Simulation summary

Calculations on Cu₁₈Zn₂O₁₅ (space group I4₁/a) with r2SCAN+rVV10 yield an enthalpy of formation of -0.7 eV atom⁻¹.